DFT results

## 61TiO₂–39PbO glass (mol%)
r2SCAN+rVV10 results
remark: a learned potential made the glass
mean Born charge (O): -2.64 e
mean Born charge (Pb): 3.29 e
mean Born charge (Ti): 4.87 e

## amorphous Si89Ca11 oxynitride with 27% N
r2SCAN+rVV10 results
remark: a learned potential made the glass
mean Born charge (Ca): 2.34 e
mean Born charge (N): -2.07 e
mean Born charge (O): -1.76 e
mean Born charge (Si): 3.16 e

## amorphous Y54Si27Ti12Hf7 oxide
r2SCAN+rVV10 results
remark: a learned potential made the glass
mean Born charge (Hf): 4.77 e
mean Born charge (O): -2.18 e
mean Born charge (Si): 3.25 e
mean Born charge (Ti): 4.22 e
mean Born charge (Y): 3.80 e

## amorphous Zr51Ba28Ti21 oxide
r2SCAN+rVV10 results
remark: a learned potential made the glass
mean Born charge (Ba): 2.82 e
mean Born charge (O): -2.46 e
mean Born charge (Ti): 4.34 e
mean Born charge (Zr): 4.96 e

## Hf₀.₈₅Si₀.₁₅O₀.₉₅₉N₀.₆₉₄ glass
r2SCAN+rVV10 results
remark: a learned potential made the glass
mean Born charge (Hf): 4.82 e
mean Born charge (N): -3.11 e
mean Born charge (O): -2.58 e
mean Born charge (Si): 3.52 e

## 71.8SiO₂–17.6K₂O–10.6MgO glass (mol%)
r2SCAN+rVV10 results
remark: a learned potential made the glass; the cells have voids
mean Born charge (K): 1.17 e
mean Born charge (Mg): 1.90 e
mean Born charge (O): -1.60 e
mean Born charge (Si): 2.98 e

## amorphous Zn74Mg15Ge11 oxide
r2SCAN+rVV10 results
remark: a learned potential made the glass
mean Born charge (Ge): 3.19 e
mean Born charge (Mg): 2.03 e
mean Born charge (O): -1.96 e
mean Born charge (Zn): 2.06 e

## 50Al₂O₃–38.7HfO₂–11.3Sc₂O₃ glass (mol%)
r2SCAN+rVV10 results
remark: a learned potential made the glass
mean Born charge (Al): 2.86 e
mean Born charge (Hf): 4.64 e
mean Born charge (O): -2.11 e
mean Born charge (Sc): 3.65 e

## amorphous Sb43S57
r2SCAN+rVV10 results
remark: a learned potential made the glass
mean Born charge (S): -2.17 e
mean Born charge (Sb): 2.86 e

## amorphous Al41B37Mg22 oxide
r2SCAN+rVV10 results
remark: a learned potential made the glass
mean Born charge (Al): 2.73 e
mean Born charge (B): 2.13 e
mean Born charge (Mg): 2.04 e
mean Born charge (O): -1.70 e

## amorphous Zr76La16Hf8 oxide
r2SCAN+rVV10 results
remark: a learned potential made the glass
mean Born charge (Hf): 5.00 e
mean Born charge (La): 4.31 e
mean Born charge (O): -2.60 e
mean Born charge (Zr): 5.11 e

## As₁₂Se₈₈ glass
r2SCAN+rVV10 results
remark: a learned potential made the glass
mean Born charge (As): 1.60 e
mean Born charge (Se): -0.22 e

## Ge₂₉Ga₂₈Te₂₆Se₁₇ glass
r2SCAN+rVV10 results
remark: a learned potential made the glass
mean Born charge (Ga): 2.22 e
mean Born charge (Ge): 0.75 e
mean Born charge (Se): -2.29 e
mean Born charge (Te): -1.76 e

## Ga₂₆Ge₂₅Se₄₉ glass
r2SCAN+rVV10 results
remark: a learned potential made the glass
mean Born charge (Ga): 2.48 e
mean Born charge (Ge): 1.42 e
mean Born charge (Se): -2.04 e

## 47.1In₂O₃–27.9HfO₂–25SiO₂ glass (mol%)
r2SCAN+rVV10 results
remark: a learned potential made the glass
mean Born charge (Hf): 4.87 e
mean Born charge (In): 3.26 e
mean Born charge (O): -2.14 e
mean Born charge (Si): 3.33 e

## Si₀.₇₅B₀.₂₅O₀.₄₉₅N₀.₉₂ glass
r2SCAN+rVV10 results
remark: a learned potential made the glass
mean Born charge (B): 2.05 e
mean Born charge (N): -2.19 e
mean Born charge (O): -1.85 e
mean Born charge (Si): 3.24 e

## Si₀.₈₅Al₀.₁₅O₀.₇₇N₀.₇₇ glass
r2SCAN+rVV10 results
remark: a learned potential made the glass
mean Born charge (Al): 2.83 e
mean Born charge (N): -2.23 e
mean Born charge (O): -1.91 e
mean Born charge (Si): 3.23 e

## amorphous Hf31Si25Al22Y22 oxide
r2SCAN+rVV10 results
remark: a learned potential made the glass
mean Born charge (Al): 2.89 e
mean Born charge (Hf): 4.65 e
mean Born charge (O): -2.11 e
mean Born charge (Si): 3.33 e
mean Born charge (Y): 3.78 e

## 49.6Al₂O₃–21.2P₂O₅–23SiO₂–6.2La₂O₃ glass (mol%)
r2SCAN+rVV10 results
remark: a learned potential made the glass
mean Born charge (Al): 2.81 e
mean Born charge (La): 3.92 e
mean Born charge (O): -1.73 e
mean Born charge (P): 3.57 e
mean Born charge (Si): 3.17 e

## 43.9Ta₂O₅–56.1ZrO₂ glass (mol%)
r2SCAN+rVV10 results
remark: a learned potential made the glass
mean Born charge (O): -2.50 e
mean Born charge (Ta): 5.99 e
mean Born charge (Zr): 5.37 e

## 89Al₂O₃–11La₂O₃ glass (mol%)
r2SCAN+rVV10 results
remark: a learned potential made the glass
mean Born charge (Al): 2.76 e
mean Born charge (La): 3.98 e
mean Born charge (O): -1.92 e

## As₁₈S₈₂ glass
r2SCAN+rVV10 results
remark: a learned potential made the glass
mean Born charge (As): 1.70 e
mean Born charge (S): -0.37 e

## Ge₁₆Se₇₅S₉ glass
r2SCAN+rVV10 results
remark: a learned potential made the glass
mean Born charge (Ge): 2.35 e
mean Born charge (S): -0.92 e
mean Born charge (Se): -0.38 e

## 50.9SiO₂–13.9Al₂O₃–27.9ZrO₂–7.3B₂O₃ glass (mol%)
r2SCAN+rVV10 results
remark: a learned potential made the glass
mean Born charge (Al): 2.81 e
mean Born charge (B): 2.20 e
mean Born charge (O): -1.81 e
mean Born charge (Si): 3.29 e
mean Born charge (Zr): 4.43 e

## 74HfO₂–26GeO₂ glass (mol%)
r2SCAN+rVV10 results
remark: a learned potential made the glass
mean Born charge (Ge): 3.74 e
mean Born charge (Hf): 4.95 e
mean Born charge (O): -2.32 e

## 61.7ZrO₂–23.5La₂O₃–14.8SiO₂ glass (mol%)
r2SCAN+rVV10 results
remark: a learned potential made the glass
mean Born charge (La): 4.21 e
mean Born charge (O): -2.49 e
mean Born charge (Si): 3.39 e
mean Born charge (Zr): 4.97 e

## 72.4ZnO–14.9In₂O₃–12.6SnO₂ glass (mol%)
r2SCAN+rVV10 results
remark: a learned potential made the glass
mean Born charge (In): 3.21 e
mean Born charge (O): -2.11 e
mean Born charge (Sn): 3.94 e
mean Born charge (Zn): 2.15 e

## As₄₄Ge₂₀Se₃₆ glass
r2SCAN+rVV10 results
remark: a learned potential made the glass
mean Born charge (As): 0.27 e
mean Born charge (Ge): 2.06 e
mean Born charge (Se): -1.48 e

## Ge₅Se₆₃S₃₂ glass
r2SCAN+rVV10 results
remark: a learned potential made the glass
mean Born charge (Ge): 2.40 e
mean Born charge (S): -0.34 e
mean Born charge (Se): -0.02 e

## B₃₉H₃₅N₂₆ glass (ρ = 2.630 g/cm³)
r2SCAN+rVV10 results
remark: a learned potential made the glass; the glass is under strong stress
mean Born charge (B): 1.29 e
mean Born charge (H): 0.01 e
mean Born charge (N): -1.97 e

## 38.9B₂O₃–61.1SiO₂ glass (mol%)
r2SCAN+rVV10 results
remark: a learned potential made the glass
mean Born charge (B): 2.22 e
mean Born charge (O): -1.56 e
mean Born charge (Si): 3.27 e

## 62.6Al₂O₃–37.4ZrO₂ glass (mol%)
r2SCAN+rVV10 results
remark: a learned potential made the glass
mean Born charge (Al): 2.87 e
mean Born charge (O): -2.04 e
mean Born charge (Zr): 4.67 e